First-principles data

gas-phase dissociative ionization e⁻ + HNsBu2 → CH3CHNHCH(CH3)CH2CH3⁺ + C2H5 + 2 e⁻, parent molecule: di-sec-butylamine; PBE0-D3(BJ)//ωB97X-D3(BJ); minimum energy thermochemically required for the reaction at 0 K 8.28 eV
gas-phase ion-pair formation e⁻ + AlMe(PH3) → Al(PH3)⁺ + CH3⁻ + e⁻; PBE0-D3(BJ)//ωB97X-D3(BJ) (remark: not checked against measurements); minimum energy thermochemically required for the reaction at 0 K 8.28 eV
electron-attachment-induced PH3 loss from gas-phase Ni(CO)(PH3) giving Ni(CO)⁻; r2SCAN-D4//ωB97X-D3(BJ) (remark: not checked against measurements); minimum energy thermochemically required for the reaction at 0 K 0.86 eV
gas-phase dissociative ionization e⁻ + TaCl4(OMe) → TaCl3(OMe) + Cl⁺ + 2 e⁻; B2GP-PLYP-D3(BJ)//ωB97X-D3(BJ) (remark: not checked against measurements); minimum energy thermochemically required for the reaction at 0 K 16.90 eV
the gas-phase ion-pair formation e⁻ + InHFCl → InFCl⁺ + H⁻ + e⁻; B2GP-PLYP-D3(BJ)//ωB97X-D3(BJ) (remark: not checked against measurements); minimum energy thermochemically required for the reaction at 0 K 10.81 eV
electron-impact cracking of SiBrI gas to SiI⁺ + Br + 2e⁻; B2GP-PLYP-D3(BJ)//ωB97X-D3(BJ) (remark: not checked against measurements); minimum energy thermochemically required for the reaction at 0 K 10.73 eV
the gas-phase dissociative ionization e⁻ + SF4 → SF3 + F⁺ + 2 e⁻; r2SCAN-D4//ωB97X-D3(BJ) (remark: not checked against measurements); minimum energy thermochemically required for the reaction at 0 K 21.48 eV
gas-phase dissociative electron attachment e⁻ + SiHMeCl2 → SiHMeCl + Cl⁻; PBE0-D3(BJ)//ωB97X-D3(BJ) (remark: not checked against measurements); minimum energy thermochemically required for the reaction at 0 K 1.21 eV
the gas-phase dissociative ionization e⁻ + MoOClBr → MoOCl⁺ + Br + 2 e⁻; CCSD(T)//ωB97X-D3(BJ) (remark: not checked against measurements; some of this molecule's thresholds have a large triples correction); minimum energy thermochemically required for the reaction at 0 K 12.08 eV
gas-phase ion-pair formation e⁻ + Mn(MeCp)(CO)3 → Mn(MeCp)(CO)2⁻ + CO⁺ + e⁻; r2SCAN-D4//ωB97X-D3(BJ) (remark: not checked against measurements; the double hybrid and the other functionals disagree); minimum energy thermochemically required for the reaction at 0 K 14.72 eV
the gas-phase dissociative electron attachment e⁻ + BCl(OtBu) → BCl + OtBu⁻; r2SCAN-D4//ωB97X-D3(BJ) (remark: not checked against measurements); minimum energy thermochemically required for the reaction at 0 K 2.73 eV
gas-phase ion-pair formation e⁻ + dmap → CH2NMe2⁻ + MeCHO⁺ + e⁻, parent molecule: 1-dimethylamino-2-propoxyl radical; r2SCAN-D4//ωB97X-D3(BJ) (remark: not checked against measurements); minimum energy thermochemically required for the reaction at 0 K 10.45 eV
electron-impact cracking of TiF2Cl2 gas to TiF2Cl⁺ + Cl + 2e⁻; PBE0-D3(BJ)//ωB97X-D3(BJ) (remark: not checked against measurements); minimum energy thermochemically required for the reaction at 0 K 13.16 eV
gas-phase dissociative ionization e⁻ + GeH2Et2 → GeHEt2 + H⁺ + 2 e⁻; PBE0-D3(BJ)//ωB97X-D3(BJ) (remark: not checked against measurements); minimum energy thermochemically required for the reaction at 0 K 17.10 eV
gas-phase PF3⁺ formation via e⁻ + IrCl(PF3)2 → IrCl(PF3) + PF3⁺ + 2e⁻; B2GP-PLYP-D3(BJ)//ωB97X-D3(BJ) (remark: not checked against measurements; includes a large, rough spin-orbit shift); minimum energy thermochemically required for the reaction at 0 K 14.17 eV
gas-phase dissociative ionization e⁻ + SnH3(SiMe3) → SnH3⁺ + SiMe3 + 2 e⁻; ωB97M-V//ωB97X-D3(BJ) (remark: not checked against measurements); minimum energy thermochemically required for the reaction at 0 K 10.55 eV